Crystal & Symmetry & Functional & Result \\
\hline
potassium lithium plutonium oxide K4LiPu3O12 & Im-3m & r2SCAN meta-GGA & Nv at 300 K 1.9e+20 cm^-3; E(VB) − E(VB−1) in the spin channel of the valence-band maximum 0.01 eV; absolute VBM↑–VBM↓ separation 1.01 eV \\
barium thulium iron oxide BaTmFe4O7 & P21 & r2SCAN+U & Nv at 300 K 1.4e+21 cm^-3; E(VB) − E(VB−1) in the spin channel of the valence-band maximum 0.00 eV; absolute VBM↑–VBM↓ separation 0.09 eV \\
thallium copper uranium sulfide TlCuUS3 & Cmcm & r2SCAN meta-GGA & Nv at 300 K 8.4e+20 cm^-3; E(VB) − E(VB−1) in the spin channel of the valence-band maximum 0.00 eV; absolute VBM↑–VBM↓ separation 0.68 eV \\
RbCoTeO6 & P312 & r2SCAN+U & Nv at 300 K 1.5e+20 cm^-3; E(VB) − E(VB−1) in the spin channel of the valence-band maximum 0.28 eV; absolute VBM↑–VBM↓ separation 0.36 eV \\
NiTi3Sn2(PO4)6 & R3 & r2SCAN+U & Nv at 300 K 1.5e+21 cm^-3; E(VB) − E(VB−1) in the spin channel of the valence-band maximum 0.00 eV; absolute VBM↑–VBM↓ separation 0.04 eV \\
aluminum chromium vanadium oxide AlCrV2O6 & R3 & r2SCAN+U & Nv at 300 K 4.2e+20 cm^-3; E(VB) − E(VB−1) in the spin channel of the valence-band maximum 0.00 eV; absolute VBM↑–VBM↓ separation 1.24 eV \\
rubidium silver plutonium oxide Rb2AgPu3O12 & R-3m & r2SCAN meta-GGA & Nv at 300 K 1.5e+21 cm^-3; E(VB) − E(VB−1) in the spin channel of the valence-band maximum 0.00 eV; absolute VBM↑–VBM↓ separation 0.00 eV \\
calcium cerium bromide CaCeBr6 & C2/m & r2SCAN+rVV10 & Nv at 300 K 2.3e+20 cm^-3; ΔE(VB1–VB2) 0.06 eV \\